LaZn3Si(100) surface in I4mm, tetragonal, 8.3 Å thick film / r2SCAN+SOC / E_vac − EF 3.71 eV
Mg2Cu3Ga in P6_3/mmc, hexagonal, tin-for-gallium substitution (SnGa), substitution level 1/6 / hybrid DFT (HSE06) (remark: doubtful: it includes the strain energy of another functional's geometry) / substitution energy 0.34 eV
monoclinic WO3 in P2_1/c, monoclinic, sodium-for-tungsten substitution (NaW) (site 2 of 2), substitution level 1/8 / DFT (PBEsol) (remark: doubtful: the cell isn't fully relaxed) / net spin magnetic moment per cell 1 μB / highest spin moment of any atom 1.089 μB
CoNiB2 in C2/m, monoclinic / rVV10 / density of states within about 0.4 eV of the Fermi energy 0.452 states/eV per atom
Ir2CoAl4(0001) surface in R-3m, rhombohedral, 19.9 Å thick film / hybrid DFT (HSE06) (remark: doubtful: it includes the strain energy of another functional's geometry) / surface formation energy 1.61 J/m^2
ordered AgGaS0.5Te1.5 in C2, monoclinic, neutral antisite sulfur on the tellurium sublattice (STe) (site 1 of 2), 32 atoms per supercell / DFT (PBEsol) / calculated largest gap near EF 0.365 eV / calculated E_LUMO − E_HOMO 0.365 eV
WMo3S2Te6 in Cm, neutral Mo-on-Te antisite (site 2 of 6), 24-atom cell / DFT (LDA) / calculated E_LUMO − E_HOMO 0.000 eV
ordered Cs0.2Rb0.8F(010) surface in C2/m, monoclinic, 6.0 Å thick film / DFT (PBEsol) / ionization potential (IP) 5.10 eV
Sc4Ga3Ge in Pmm2, orthorhombic, tin-for-gallium substitution (SnGa) (site 1 of 3), substitution level 1/12 / DFT (r2SCAN) / density of states within about 0.4 eV of the Fermi energy 0.654 states/eV per atom
Ca2AsH(100) surface in P4/nmm, tetragonal, 8.7 Å thick film / hybrid DFT (HSE06) / ionization potential (IP) 3.28 eV
Fe3Si4(010) surface in C2/m, monoclinic, 7.2 Å thick film / DFT (PBEsol) / density of states within about 0.2 eV of the Fermi energy 0.869 states/eV per atom / near-EF spin polarization -19.19 % / highest spin moment of any atom 1.721 μB
Ti2NbSn in Fm-3m, cubic, arsenic-for-tin substitution (AsSn), substitution level 1/8 / hybrid DFT (HSE06) / density of states within about 0.4 eV of the Fermi energy 0.543 states/eV per atom
PtZn3(100) surface in Pmmn, orthorhombic, 8.7 Å thick film / hybrid DFT (HSE06) / E_vac − EF 4.76 eV
ordered PtS0.5Se0.5Te in P-3m1, trigonal / MS1 / density of states within about 0.4 eV of the Fermi energy 0.396 states/eV per atom
Zr4Ag3 in I4/mmm / DFT (r2SCAN) / a 3.389 Å / c lattice constant 25.13 Å / calculated density 7.924 g/cm³ / mean nearest-neighbour (NN) spacing 2.944 Å / minimum interatomic distance 2.836 Å
1T-PdSe2 in P-3m1, trigonal, two-dimensional crystal, 1-layer / PET-MAD-S 1.6 (machine-learned potential) (remark: doubtful: it includes the strain energy of another functional's geometry) / E_form -0.25 eV/atom
Ba2TaO4 in I4/mmm, (001) surface, 13.3 Å film / hybrid DFT (HSE06) (remark: doubtful: it includes the strain energy of another functional's geometry) / surface formation energy 0.28 J/m^2
ZrS in P4/nmm, (100) surface, 12.5 Å film / DFT (r2SCAN) / mean nearest-neighbour (NN) spacing 2.569 Å / film thickness (nucleus to nucleus) 11.16 Å / minimum interatomic distance 2.482 Å
Ga3N2P in P3m1, trigonal, neutral vacant gallium site (VGa) (next to 3 N), 24 atoms per supercell / DFT (r2SCAN) / density of states within about 0.4 eV of the Fermi energy 0.291 states/eV per atom
PtNi2Ag3O6(010) surface in C2/m, monoclinic, 4.5 Å thick film / hybrid DFT (HSE06) (remark: doubtful) / CBM depth below vacuum 5.20 eV
Ca3CuIn3Si2(10-10) surface in P-62m, hexagonal, 6.2 Å thick film / r2SCAN+D3(BJ) / density of states within about 0.2 eV of the Fermi energy 0.786 states/eV per atom
Au4InSn2 in Pbam, orthorhombic / HSE03 / density of states within about 0.4 eV of the Fermi energy 0.312 states/eV per atom
YSc2Rh3 in P4/mmm, tetragonal / AM05 / density of states within about 0.4 eV of the Fermi energy 0.464 states/eV per atom
Ta2WTiC4 in I-4m2, (100) surface, 4.4 Å film / DFT (r2SCAN) / surface formation energy 1.69 J/m^2